Fe2Zr2Sc3 in C2/m | r²SCAN | net moment: 0.00 μB per atom